Calculated properties

InAs (indium arsenide), Mn interstitial (Mnᵢ), dopant-favourable growth limit, μ_Mn − μ_Mn(elemental) = -0.33 eV; r2SCAN+rVV10 with HSE06 band edges (remark: a lower state may be missing; not checked against measurements); formation energy E_f of the defect with charge +2 for a Fermi level at the top of the valence band: -0.06 eV; defect formation energy at mid-gap: 0.37 eV
B₄C (boron carbide) [Cm, monoclinic], Fe interstitial (Feᵢ), dopant-favourable growth limit, μ_Fe − μ_Fe(elemental) = -0.38 eV; r2SCAN with HSE06 band edges (remark: a lower state may be missing; not checked against measurements); formation energy E_f of the defect with charge +2 for a Fermi level at the top of the valence band: 1.94 eV; formation energy E_f of the defect with charge +1 for a Fermi level at the top of the valence band: 2.36 eV; formation energy E_f of the defect with charge 0 for a Fermi level at the top of the valence band: 4.19 eV; formation energy E_f of the defect with charge -1 for a Fermi level at the top of the valence band: 7.01 eV; formation energy E_f of the defect with charge -2 for a Fermi level at the top of the valence band: 10.50 eV; formation energy E_f of the defect with charge -3 for a Fermi level at the top of the valence band: 14.86 eV
ferroelectric orthorhombic zirconia, Pt interstitial (Ptᵢ), dopant-favourable growth limit, μ_Pt − μ_Pt(elemental) = 0 eV; r2SCAN with HSE06 band edges (remark: a lower state may be missing; not checked against measurements); formation energy E_f of the defect with charge +3 for a Fermi level at the top of the valence band: -1.07 eV; formation energy E_f of the defect with charge +2 for a Fermi level at the top of the valence band: 0.36 eV; formation energy E_f of the defect with charge +1 for a Fermi level at the top of the valence band: 3.47 eV; formation energy E_f of the defect with charge 0 for a Fermi level at the top of the valence band: 6.21 eV; formation energy E_f of the defect with charge -1 for a Fermi level at the top of the valence band: 10.39 eV; formation energy E_f of the defect with charge -3 for a Fermi level at the top of the valence band: 18.55 eV
3R-molybdenum disulfide, Sb at the S position (SbS), Wyckoff site 3a, coordination number 3 with Mo ligands, mean distance 2.40 Å, optimal growth conditions for this dopant, elemental-referenced chemical potentials -0.04 eV (Sb) and -1.44 eV (S); r2SCAN+rVV10 with HSE06 band edges + a hydrogenic model with r2SCAN's band mass (remark: not converged with the cell's size; not checked against measurements); formation energy E_f of the defect with charge 0 for a Fermi level at the top of the valence band: 1.26 eV